crystal; space group; case; theory; result
LaPZn5; P4/mmm, tetragonal; -; HISS+SOC; density of states N(E) averaged over approximately EF ± 0.2 eV 0.398 states/eV per atom
Al4HfNb; F-43m, cubic; -; r2SCAN meta-GGA; "density of states N(E) averaged over approximately EF ± 0.2 eV 0.378 states/eV per atom; orientationally averaged unscreened plasma frequency 4.074 eV; mean ρ0 × λ over crystal directions 17.09 10⁻¹⁶ Ω m²"
Ge2Pt; Pnnm, orthorhombic; -; SG4; density of states N(E) averaged over approximately EF ± 0.2 eV 0.369 states/eV per atom
Cu6InSn; Fm-3m, cubic; -; MS2; density of states N(E) averaged over approximately EF ± 0.2 eV 0.269 states/eV per atom
CaGaSiY; Amm2, orthorhombic; -; r2SCAN meta-GGA; "density of states N(E) averaged over approximately EF ± 0.2 eV 0.559 states/eV per atom; orientationally averaged unscreened plasma frequency 2.493 eV; mean ρ0 × λ over crystal directions 25.57 10⁻¹⁶ Ω m²"
Heusler LiRh2Si; -; -; HISS; "density of states N(E) averaged over approximately EF ± 0.2 eV 0.171 states/eV per atom; average band velocity magnitude at EF 12.39 10⁵ m/s"
Au2MgSi2Sr; P-3m1, trigonal; on the lattice of SrMgCu2Si2; HSEsol; density of states N(E) averaged over approximately EF ± 0.2 eV 0.288 states/eV per atom
Lu2B; Fm-3m; -; r2SCAN meta-GGA; "density of states N(E) averaged over approximately EF ± 0.2 eV 0.435 states/eV per atom; average band velocity magnitude at EF 4.639 10⁵ m/s"
YZrSb; P4/nmm; -; DFT-LDA; density of states N(E) averaged over approximately EF ± 0.2 eV 0.958 states/eV per atom
cubic perovskite BaNbO3; Pm-3m; at 10 GPa; SCAN; density of states N(E) averaged over approximately EF ± 0.2 eV 0.234 states/eV per atom
CoCu8; I4/mmm, tetragonal; -; GGA-PBEsol; "density of states N(E) averaged over approximately EF ± 0.2 eV 0.713 states/eV per atom; spin polarization near the Fermi level -56.62 %; Hill-averaged shear modulus GH 63.16 GPa; Young's modulus (Voigt–Reuss–Hill average) 168.9 GPa; single-crystal elastic constant C11 282.2 GPa; single-crystal elastic constant C12 84.37 GPa"
Ge2Si2TaV; C2/m, monoclinic; -; r2SCAN meta-GGA; "density of states N(E) averaged over approximately EF ± 0.2 eV 0.327 states/eV per atom; orientationally averaged unscreened plasma frequency 5.090 eV; mean ρ0 × λ over crystal directions 13.23 10⁻¹⁶ Ω m²"